First-principles data

We ran r2SCAN on diffusion of the Al vacancy along the coincidence interface of Al3Sc(111) with N-terminated WC-type TaN(0001) (1:4 coincidence cell, rotation angle 0°, TaN strained by -1.6% and -1.6%) (remark: this method missed its lab check; an idealized interface) and found that its E_seg relative to the same defect in bulk Al₃Sc (negative = bound) is -0.74 eV.

When diffusion of the interstitial H along the Σ5 (210)[001] symmetric tilt grain boundary in L12 Al3Sc is calculated with r2SCAN (remark: not checked against measurements), the E_seg relative to the same defect in bulk Al₃Sc (negative = bound) is -0.47 eV.